Calculated properties

RuLiCl<sub>6</sub> (No. 12)
functional: r2SCAN+rVV10
hole density of states mass: 3.1 m_e
effective density of valence states at 300 K: 1.3e+20 per cm³
distance to the next valence band of its spin: 0.05 eV

NiZr4(PO4)6 (Pc)
functional: r2SCAN+U
site moments (Ni): 1.69 μB